| Crystal | Symmetry | System | Method | Remark | Result |
|---|---|---|---|---|---|
| YAG (Al5Y3O12) | Ia-3d | interstitial ruthenium | DFT-HSE06 | a lower state may be missing; less sure for a partly filled d or f shell; the host's gap may be too narrow; this method missed its lab check | transition level above valence band (+4/+3) 1.32 eV; transition level below conduction band (+4/+3) 4.98 eV; transition level above valence band (+3/+2) 2.37 eV; transition level below conduction band (+3/+2) 3.92 eV; transition level above valence band (+2/+1) 3.90 eV; transition level below conduction band (+2/+1) 2.39 eV |
| HfO2 | Pca2_1 | interstitial tungsten | DD-RSH-CAM | a lower state may be missing; spin-orbit coupling matters here, and is left out; less sure for a partly filled d or f shell; this method missed its lab check | transition level above valence band (+5/+4) 2.66 eV; transition level below conduction band (+5/+4) 4.44 eV; transition level above valence band (+4/+3) 3.25 eV; transition level below conduction band (+4/+3) 3.85 eV; transition level above valence band (+3/+2) 3.69 eV; transition level below conduction band (+3/+2) 3.41 eV |
| beta-Si3N4 | - | sulfur substitutional on nitrogen, on the N site with 3 Si neighbours at a mean 1.74 Å, net spin 1 μB at charge -2 and 0 μB at charge -3, in a metastable form at charge -2 | HISS | it has rearranged away from the named sites; one charge is never the lowest (negative U); this method missed its lab check | transition level above valence band (-2/-3) 4.73 eV; transition level below conduction band (-2/-3) 1.89 eV |
| 2H-MoS2 | - | silicon substitutional on sulfur | DD-RSH-CAM | not converged with the cell's size | transition level above valence band (0/-1) 0.47 eV; transition level below conduction band (0/-1) 1.00 eV |
| m-ZrO2 | - | chlorine substitutional on oxygen, in its lowest form at each charge | DFT-HSE06 | not checked against measurements | transition level above valence band (+1/0) 4.88 eV; pressure coefficient of the transition level's height above the valence band (+1/0) 10 meV/GPa; pressure coefficient of the transition level's depth below the conduction band (+1/0) -14 meV/GPa |
| theta-Al2O3 | - | nitrogen substitutional on oxygen, in its lowest form at each charge | DFT-r2SCAN | not checked against measurements | transition level above valence band (+1/0) 0.27 eV; pressure coefficient of the transition level's height above the valence band (+1/0) -8 meV/GPa; pressure coefficient of the transition level's depth below the conduction band (+1/0) 53 meV/GPa |
| Ir on Pd's site in free-standing monolayer PdSe2 (pentagonal) | - | - | rev-vdW-DF2 | such values missed their lab check | transition level above valence band (+1/0) -0.30 eV; transition level below conduction band (+1/0) 1.70 eV; transition level relative to the vacuum level (+1/0) -5.90 eV; transition level above valence band (0/-1) 0.82 eV; transition level below conduction band (0/-1) 0.57 eV; transition level relative to the vacuum level (0/-1) -4.78 eV |
| alpha-quartz SiO2 | - | pair made of an oxygen-site vacancy and a phosphorus substitutional on silicon, net spin 0 μB at charge +3 and 1 μB at charge +2, in a metastable form at charge +2 | DD-r2SCAN | it has rearranged away from the named sites; the pair isn't bound at some charges; an unsure charge correction | transition level above valence band (+3/+2) 4.81 eV; transition level below conduction band (+3/+2) 5.77 eV |